PBEsol+D3(BJ) predicts that CaMgC3 (Pmn2_1) (remark: doubtful: it includes the strain energy of another functional's geometry) has a mixing energy relative to Mg2C3 and Ca2C3 in the Pnnm structure of 18.19 meV/atom.